DFT results

[r2SCAN] (0001) trigonal PbMgCl6 surface (P-31c): ionization energy = 8.6 eV
[r2SCAN] monoclinic Li3NbO4 (P2/c): formation energy = -2.6 eV/atom